{"compound": "TiRuNi3Ga3", "space_group": "Amm2", "method": "r2SCAN", "V/N [Å³ per atom]": 12.7}
{"compound": "CoSb2-type IrN2", "system": "(100) biaxial strain, ε∥ = -2.25%, ε⊥ = 0", "method": "TM", "reciprocal of the direction-averaged inverse hole effective mass [m_0]": 0.419}
{"compound": "In2Al4As5Bi", "space_group": "P3m1", "system": "-0.75% biaxial strain in the (0001) plane", "method": "HSE06", "calculated direct band gap [eV]": 0.486, "energy difference ΔE with respect to the unstrained lattice [meV atom⁻¹]": 1.352, "direction-averaged in-plane stress σip (positive for tension) [GPa]": -1.108}
{"compound": "SnWSSe3", "space_group": "Pm", "method": "rVV10", "near-Fermi-level density of states (DOS, window half-width ≈ 0.2 eV) [states/eV per atom]": 0.233}
{"compound": "EuRhGe3", "space_group": "I4mm", "method": "rSCAN", "remark": "doubtful: the average over energy may be far from the value at the Fermi level itself, and can even change the other way", "near-Fermi-level density of states (DOS, window half-width ≈ 0.2 eV) [states/eV per atom]": 0.878, "electron spin polarization in an energy window around EF [%]": 65.09}
{"compound": "LaB6", "space_group": "P4/mmm", "system": "fixed PuB6 cell", "method": "r2SCAN", "single-crystal elastic constant C33 [GPa]": 529.9, "single-crystal elastic constant C44 [GPa]": 107.9, "polycrystalline Poisson's ratio ν (Hill average)": 0.198, "isotropic aggregate VP [km s⁻¹]": 9.084, "aggregate shear-wave velocity VS [km s⁻¹]": 5.572, "elastic Debye temperature θD [K]": 851.6, "measured": "unstrained LaB6 (Pm-3m): Poisson's ratio = 0.2, Debye temperature = 468 K (from resistivity below 300 K, all phonon modes considered)"}
{"compound": "Sc6CuTeSe", "space_group": "P-6", "method": "HISS+SOC", "near-Fermi-level density of states (DOS, window half-width ≈ 0.4 eV) [states/eV per atom]": 0.635}
{"compound": "In4AlAsSb4", "space_group": "R3m", "method": "PBEsol", "near-Fermi-level density of states (DOS, window half-width ≈ 0.2 eV) [states/eV per atom]": 0.041}
{"compound": "AuIn2BiSe2", "space_group": "I-4m2", "method": "PBEsol", "near-Fermi-level density of states (DOS, window half-width ≈ 0.2 eV) [states/eV per atom]": 0.172}
{"compound": "Ti8Ir", "space_group": "I4/mmm", "system": "at 12 GPa", "method": "r2SCAN", "V/N [Å³ per atom]": 15.2}
{"compound": "TiNiAl6", "space_group": "C2/m", "system": "C2/m atomic arrangement with 50% mixed pairs", "method": "vdW-DF3-opt2", "near-Fermi-level density of states (DOS, window half-width ≈ 0.4 eV) [states/eV per atom]": 0.437}
{"compound": "TlPbI3", "space_group": "Cmcm", "system": "+2.4% biaxial strain in the (001) plane", "method": "PET-MAD-S 1.6 (machine-learned potential)", "energy difference ΔE with respect to the unstrained lattice [meV atom⁻¹]": 3.977, "direction-averaged in-plane stress σip (positive for tension) [GPa]": 0.617}